Te-substituted anatase TiO2 (1 Te on Ti sites per 8 formula units) (stress-free, space group Cm) was studied in r²SCAN+rVV10 (remark: not checked against measurements), where its fractional contribution of oxygen to the valence band edge equals 0.64, its fractional contribution of tellurium to the valence band edge equals 0.22, its fractional contribution of titanium to the valence band edge equals 0.13 and its Ti character of the CBM equals 0.98.
Sr3Ti2O7 (Ruddlesden-Popper) (pseudomorphic (001) layer, equibiaxial strain -1%, crystal symmetry I4/mmm) was studied in r²SCAN+rVV10 (remark: not checked against measurements), where its fractional contribution of oxygen to the valence band edge equals 0.98 and its Ti character of the CBM equals 0.94.
anatase TiO2 with 1 Ge for Ti in 8 formula units (stress-free, space group P-42m) was studied in r²SCAN+rVV10 (remark: not checked against measurements), where its fractional contribution of oxygen to the valence band edge equals 0.96 and its Ti character of the CBM equals 0.98.
Be-doped rock-salt MgO (2 Be replacing Mg in 16 formula units) (one quasi-random cell, (001) film at 0% biaxial strain, space group Cm) was studied in r²SCAN+rVV10 (remark: not checked against measurements), where its fractional contribution of oxygen to the valence band edge equals 0.97, its O character of the CBM equals 0.50, its Mg character of the CBM equals 0.39 and its Be character of the CBM equals 0.11.
Within r²SCAN+rVV10, perovskite SrTiO3 with 1 Ba for Sr in 4 formula units ((110) film clamped to the lattice of SrRuO3, space group Pm) (remark: not checked against measurements; functionals give different space groups; for one orientation of the dopants) is found to have a fractional contribution of oxygen to the valence band edge of 0.99 and a Ti character of the CBM of 0.93.
Within r²SCAN+rVV10, a rutile TiO2 supercell (16 formula units) with 1 Al and 1 P substituting for Ti atoms (lowest-energy config. found, stress σ = 0, s.g. P1) (remark: not checked against measurements; the rutile cell can't hold a distortion that may lower it) is found to have a fractional contribution of oxygen to the valence band edge of 0.97, a Ti character of the CBM of 0.95 and an O character of the CBM of 0.05.
rutile-type TiO2 with 1 Si substituted for Ti per 8 formula units (pseudomorphic (110) layer, equibiaxial strain -2%, crystal symmetry C2/m) was studied in r²SCAN+rVV10 (remark: not checked against measurements; for one orientation of the dopants), where its fractional contribution of oxygen to the valence band edge equals 0.97, its Ti character of the CBM equals 0.91 and its O character of the CBM equals 0.08.
oxygen-deficient Al-doped rutile TiO2 (2 Ti-site Al and 1 O vacancy in 16 f.u.) (lowest-energy configuration found, (110) film under +1% biaxial strain, space group Cm) was studied in r²SCAN+rVV10 (remark: not checked against measurements; the rutile cell can't hold a distortion that may lower it; for one orientation of the dopants), where its fractional contribution of oxygen to the valence band edge equals 0.98, its Ti character of the CBM equals 0.95 and its O character of the CBM equals 0.05.
a rutile TiO2 supercell (16 formula units) with 1 Be and 2 Ta substituting for Ti atoms (energetically most favorable arrangement found, stress-free monoclinic cell (Cm)) was studied in r²SCAN+rVV10 (remark: not checked against measurements; the rutile cell is partly reconstructed; the rutile cell can't hold a distortion that may lower it), where its fractional contribution of oxygen to the valence band edge equals 0.97, its Ti character of the CBM equals 0.95 and its O character of the CBM equals 0.05.
Sc/Ta co-substituted anatase TiO2 with 2 Sc and 2 Ta on the Ti sublattice per 8 f.u. (energetically most favorable arrangement found, stress-free cell (P-1)) was studied in r²SCAN+rVV10 (remark: not checked against measurements), where its fractional contribution of oxygen to the valence band edge equals 0.97 and its Ti character of the CBM equals 0.96.
Within r²SCAN+rVV10, oxygen-deficient Y-doped rutile TiO2 (2 Ti-site Y and 1 O vacancy in 8 f.u.) (lowest-energy configuration found, (110) film epitaxially strained to RuO2, space group Cm) (remark: not checked against measurements; the rutile cell is partly reconstructed; for one orientation of the dopants) is found to have a fractional contribution of oxygen to the valence band edge of 0.96, a Ti character of the CBM of 0.93 and an O character of the CBM of 0.07.
rutile-type TiO2 ((100) film at -0.5% biaxial strain, space group Pnnm) was studied in r²SCAN+rVV10 (remark: not checked against measurements), where its fractional contribution of oxygen to the valence band edge equals 0.96 and its Ti character of the CBM equals 0.96.
anatase-phase TiO2 with 2 Lu substituted for Ti and 1 O atom removed in a cell of 12 formula units (lowest-energy config. found, stress σ = 0, s.g. P1) was studied in r²SCAN+rVV10 (remark: not checked against measurements; 4f levels left out), where its fractional contribution of oxygen to the valence band edge equals 0.95, its Ti character of the CBM equals 0.92 and its O character of the CBM equals 0.07.
rutile TiO2 with 1 Ge for Ti in 8 formula units ((101) film clamped to the lattice of SnO2, space group P1) was studied in r²SCAN+rVV10 (remark: not checked against measurements), where its fractional contribution of oxygen to the valence band edge equals 0.96, its Ti character of the CBM equals 0.89 and its O character of the CBM equals 0.08.
rutile-type TiO2 ((001) film, in-plane lattice fixed 50% of the way from stress-free to that of SnO2, I-4 structure) was studied in r²SCAN+rVV10 (remark: not checked against measurements; its symmetry isn't settled), where its fractional contribution of oxygen to the valence band edge equals 0.95, its fractional contribution of titanium to the valence band edge equals 0.05 and its Ti character of the CBM equals 0.96.
Ba2HfO4 (Ruddlesden-Popper) (space group I4/mmm, zero stress) was studied in r²SCAN+rVV10 (remark: not checked against measurements), where its fractional contribution of oxygen to the valence band edge equals 0.92, its fractional contribution of barium to the valence band edge equals 0.05, its Ba character of the CBM equals 0.93 and its O character of the CBM equals 0.07.
Within r²SCAN+rVV10, perovskite SrTiO3:La,Na (1 La_Sr + 1 Na_Sr per 4 f.u.) (lowest-energy config. found, stress σ = 0, s.g. P1) (remark: not checked against measurements; its symmetry isn't settled) is found to have a fractional contribution of oxygen to the valence band edge of 0.98 and a Ti character of the CBM of 0.93.
Within r²SCAN+rVV10, perovskite LaScO3 ((001) film at -1% biaxial strain, space group P21/m) (remark: not checked against measurements) is found to have a fractional contribution of oxygen to the valence band edge of 0.95, a Sc character of the CBM of 0.58 and a La character of the CBM of 0.37.
Within r²SCAN+rVV10, Ca2HfO4 (Ruddlesden-Popper) ((001) film, ε_biaxial = +2%, SG Pbca) (remark: not checked against measurements) is found to have a fractional contribution of oxygen to the valence band edge of 0.94, a Hf character of the CBM of 0.78, a Ca character of the CBM of 0.17 and an O character of the CBM of 0.05.
Within r²SCAN+rVV10, rutile TiO2 with 2 Sc for Ti and 1 O vacancy in 8 formula units (lowest arrangement found, (110) film at -2% biaxial strain, space group Imm2) (remark: not checked against measurements; for one orientation of the dopants) is found to have a fractional contribution of oxygen to the valence band edge of 0.99, a Ti character of the CBM of 0.87 and an O character of the CBM of 0.10.
Within r²SCAN+rVV10, anatase TiO2 co-doped with 1 Dy substituting for Ti and 1 interstitial H per 8 formula units (lowest-energy config. found, stress σ = 0, s.g. P1) (remark: not checked against measurements; 4f levels left out) is found to have a fractional contribution of oxygen to the valence band edge of 0.96 and a Ti character of the CBM of 0.97.
anatase TiO2 with 4 interstitial H and 1 Ti vacancy in 16 formula units (energetically most favorable arrangement found, stress-free cell (P-4)) was studied in r²SCAN+rVV10 (remark: not checked against measurements), where its fractional contribution of oxygen to the valence band edge equals 0.96 and its Ti character of the CBM equals 0.97.